DFT results

crystal	symmetry	system	functional	remark	result
bare GaN (10-10) substrate	-	N atom (in C2H6N; bonded to 2 C, and to Ga of the surface) of the adsorbed product of the step SiMe3(NMe2) → SiMe3* + NMe2*, coverage 1.01 × 10¹⁴ cm⁻²	r2SCAN+rVV10	the product may have lower forms	d(N–C) 1.45 Å; nitrogen–gallium bond distance to the surface 1.87 Å; vertical distance above the highest heavy atom of the adsorbate-free surface 1.9 Å
reaction AlH2(Cp)* → AlH2* + (Cp)* on Al/Sc-terminated Al3Sc(111)	-	-	rev-vdW-DF2	this method missed its lab check	forward activation barrier from the adsorbed reactant 0.12 eV; TS energy vs. gas-phase reactant -1.63 eV
electron ionization of gaseous GaCl(NH2)2 with neutral loss of GaCl(NH2) to leave NH2⁺ and 2 free electrons	-	-	CCSD(T)//ωB97X-D3(BJ)	not checked against measurements	E_th (thermochemical, 0 K) 14.97 eV
antipolar Pbca-Hf0.5Zr0.5O2 with 12.5% of the host cations replaced by dysprosium and 3.12% of the oxygen sites left vacant to compensate	-	fully relaxed Hf14Zr14Dy4O62 supercell, one special quasi-random structure	HSE06 on r2SCAN+rVV10 geometries	not checked against measurements; 4f levels left out	calculated band-gap energy (counting any defect levels) 5.31 eV
Si	Fd-3m, #227	substitutional Ge on the Si site at the (111) extrinsic stacking fault, in the q = 0 charge state	r2SCAN (VASP)	not checked against measurements; no larger than its uncertainty	Δγ per 1% of sites (dilute random solution estimate) 0.0 mJ/m²
CHC adspecies on the Al termination of Al3Ta(110)	-	-	rev-vdW-DF2	this method missed its lab check	formation energy ΔE_f with respect to gaseous CH4 and H2 3.26 eV
amorphous 10:1:1 indium-gallium-zinc oxide	-	O atom (bonded to 4 In at 2.16 to 2.41 Å), undefected host, quenched structure no. 2	HSE06 on r2SCAN geometries	such values missed their lab check; a learned potential made the glass	¹⁷O quadrupole coupling constant (C_Q) -1.48 MHz
AlIr	Pm-3m, #221	(111) surface, outer planes as cut: Ir/Al/Ir/Al at depths of 0.0/0.9/1.7/2.6 Å	RPBE//rev-vdW-DF2	not checked against measurements	surface energy γ (at mid-range chemical potentials) 2.50 J m⁻²
gas-phase reaction MoF5(SMe) → MoF5 + SMe	-	-	ωB97M-V//PBE0-D3(BJ)	not checked against measurements; unsure, as CCSD(T) disagrees	reaction enthalpy for bond cleavage at 298 K 106.1 kJ mol⁻¹; reaction Gibbs free energy at 298 K and 1 bar 52 kJ mol⁻¹; reaction Gibbs free energy at 500 K and 1 bar 14 kJ mol⁻¹; reaction Gibbs free energy at 700 K and 1 bar -22 kJ mol⁻¹
shorted metal-ferroelectric-metal structure of Pca2_1 Hf0.5Zr0.5O2(111) with Ru(0001) as top and bottom electrodes	-	single-domain ordered-alloy slab with 4 cation planes, hexagonal close-packed ruthenium strained to match it, abrupt contacts, P = 0 for cubic fluorite	r2SCAN+rVV10	not checked against measurements	lower principal misfit strain in the electrode fitted to the film (+ tensile, − compressive) -0.1 %; first principal strain ε_1 of the electrode lattice-matched to the film (tension positive) 2.6 %
monoclinic HfO2 (P21/c) alloyed with Ce at 6.25% of the metal sites	-	0% biaxial strain relative to the polar phase's (111) plane, lowest-energy orientation for this phase, one Hf30Ce2O64 SQS cell	r2SCAN+rVV10	the monoclinic phase is strongly distorted	volume per cation site 35.32 Å^3; average in-plane stress (positive = tensile, negative = compressive) 2.3 GPa
Si-terminated tetragonal MoSi2(112) with subsurface interstitial P	-	1.2 P/nm², most stable site at depth ≤ 2.15 Å	rev-vdW-DF2	a host atom moved far off its site; metastable, as a structure with a displaced host atom lies over 1 eV lower	vibrational wavenumber of P in the frozen host (lowest of its three modes) 299 cm^-1; intermediate frequency among the three frozen-host vibrational modes of the phosphorus atom 347 cm^-1; highest of the three vibrational frequencies of P (host atoms fixed) 465 cm^-1
wurtzite Al0.67Sc0.33N co-doped with Mg on 8.33% of cation sites and O on 8.33% of anion sites	-	fully relaxed Al28Sc16Mg4N44O4 supercell, one special quasi-random structure	DFT-LDA	-	stiffened longitudinal acoustic velocity along c 8.32 km s⁻¹
alpha-quartz SiO2	P3221, #154	Pd in an interstitial position (Pd_i)	HSE	-	d_min(Pd–O), q = +2 2.10 Å; d_min(Pd–O), q = +1 2.12 Å; d_min(Pd–O), q = 0 2.29 Å; d_min(Pd–Si), q = -1 2.24 Å; d_min(Pd–Si), q = -2 2.24 Å
single rhodium adatom at an A-type step, with its square microfacet, on Cu(111)	-	-	transition-state theory on PBEsol with r2SCAN+rVV10's prefactor	the same calculation in r2SCAN+rVV10 missed its lab check on barriers; the adatom is metastable, as it's lower once it enters or rearranges the surface; only a scale, as the barrier is under 3 kT	terrace hopping rate per path at 250 °C 2.5e+11 s⁻¹; terrace hopping rate per path at 400 °C 4e+11 s⁻¹
gas-phase dissociation GeCpMe3 → GeCpMe2 + CH3	-	-	ωB97M-V//ωB97X-D3(BJ)	not checked against measurements	BDE(0 K) 3.41 eV
zinc-blende Si0.5Ge0.5	-	complex formed by F in an interstitial position and a missing Ge atom (F_i–v_Ge), an ordered alloy, charge -1, spin 1, about Cs symmetry, nucleus: Si with 4 Ge at 2.40 Å, 6.09 Å from the atom with the most spin, mean of 2 alike	HSE	-	∫(ρ↑ − ρ↓) dV over the atom's Voronoi cell 0.015 electrons; s-orbital spin population in the atom's PAW sphere 0.002 electrons; N_p↑ − N_p↓ in the atom's PAW sphere 0.005 electrons
CO/β-Si3N4(0001) with 6.0 OH and 6.0 NH per nm²	-	0.67 intact molecules per nm²	r2SCAN+rVV10	the surface is metastable, as it has a lower form	substrate deformation energy E_def,sub 0.02 eV; E_def(adsorbate) 0.00 eV; interaction term of the adsorption energy, with adsorbate and surface in their deformed geometries -0.21 eV; non-local van der Waals contribution to the adsorption energy -0.08 eV; ΔZPVE upon adsorption 0.02 eV; maximum harmonic frequency of the adsorbate 2208 cm^-1
acid hydrolysis of the Si–N bond in the SiCN cluster model Si(NH2)3-N(CH3)SiH3 by aqueous H3O⁺	-	microsolvated by 3 extra waters, 1 mol/L etchant, associative route	ωB97M-V/SMD//B3LYP-D4	this method missed its lab check	Int3 adduct free energy vs. free reactants (25 °C) -76.6 kJ mol⁻¹; Gibbs energy of the fourth transition state relative to the separated reactants (Si-O forms and 2 H transfers, 25 °C) -7.0 kJ/mol; free energy ΔG of the fourth reaction intermediate referenced to infinitely separated reactants (adduct, 25 °C) -89.6 kJ mol⁻¹; relative Gibbs energy of intermediate 5 (adduct, 25 °C, separated reactants = 0) -55.6 kJ mol⁻¹; Gibbs energy of the sixth transition state relative to the separated reactants (H transfer, 25 °C) -53.8 kJ/mol; Gibbs free energy change ΔG from the free reactants to the 6th intermediate (adduct) at 25 °C -65.1 kJ mol⁻¹
entrance-channel complex of the gas-phase NiCl2 + SiH4 → Ni(SiH3)Cl + HCl silylation	-	multiplicity = 3	PW6B95-D3(BJ)//ωB97X-D3(BJ)	not checked against measurements	enthalpy at 298 K with respect to the infinitely separated reactants -25.7 kJ mol⁻¹
AlCo	Pm-3m, #221	O bound to the Al vacancy	r2SCAN+rVV10 on rescaled r2SCAN geometries	not checked against measurements; run without spin, though r2SCAN would give the crystal moments; run without spin, though it lies lower with spin	log₁₀ c_v for 50% O trapping at 100 °C (c_v in vacancies per host atom) -27.4; log₁₀ c_v for 50% O trapping at 400 °C (c_v in vacancies per host atom) -15.5; log₁₀ c_v for 50% O trapping at 800 °C (c_v in vacancies per host atom) -10.1
bare GaAs (110) substrate	-	Cl atom (in ClH2Si; bonded to Si) of reacted SiH2Cl2 (split into ClH2Si (on As) and Cl (on Ga)), coverage 0.74 × 10¹⁴ cm⁻²	r2SCAN on r2SCAN+rVV10 geometries	other products may be lower	Bader atomic charge q(Cl) in the electronic ground state -0.75 e; Bader charge on core-ionised Cl, counting the hole's positive charge -0.03 e; gain in QTAIM electron population of the adsorbate due to the core hole (exaggerates the charge transfer) 0.45
W at the (310)[001] Σ5 STGB of bcc Mo	-	substitutional (Mo replaced), solute loading 6.37 atoms per nm²	r2SCAN + Landauer transport	this method missed its lab check on pure metals' clean boundaries; the solute hardly binds there; the solute's site lies off the boundary plane; may not be converged	solute-induced increase in specific grain boundary resistance 0.033 fΩ m²; areal resistance 0.701 fΩ m²; average electron reflection coefficient 46.3 %; area-normalized Landauer conductance 0.6598 ×10¹⁵ S/m²
gaseous IrCp(CO)(PF3)	-	name: carbonyl(cyclopentadienyl)(trifluorophosphine)iridium	ωB97M-V//ωB97X-D3(BJ)	-	C 2p contribution to the orbital from which the electron is removed in vertical ionisation 50 %; Ir 5d contribution to the orbital from which the electron is removed in vertical ionisation 28 %; O 2p contribution to the orbital from which the electron is removed in vertical ionisation 7 %; P 3p contribution to the orbital from which the electron is removed in vertical ionisation 7 %; contribution from outside the free atoms' occupied shells to the orbital emptied by vertical ionisation 5 %; hole-orbital RMS radius (vertical ionisation) 2.1 Å